{"compound": "ZnCoSi2O6", "space_group": "C2/c", "method": "r²SCAN+U", "electrons per atom (filled shells, Zn 3d)": 9.9, "band centre from the valence band top (filled shells, Zn 3d) [eV]": -4.80, "electrons per atom (filled shells, Co 3d)": 7.2, "band centre from the valence band top (filled shells, Co 3d) [eV]": -2.23, "electrons per atom (filled shells, Si 3p)": 0.9, "band centre from the valence band top (filled shells, Si 3p) [eV]": -5.31}
{"compound": "Ba2MgAg6In", "space_group": "C2/m", "method": "r²SCAN", "formation energy [eV/atom]": -0.18}